Calculated properties

r2SCAN meta-GGA run on monoclinic zirconium titanate [#7] finished: E_f = -3.53 eV per atom [measured: ZrTiO4 (Pbcn): formation enthalpy = -2024.1 kJ/mol (298 K)]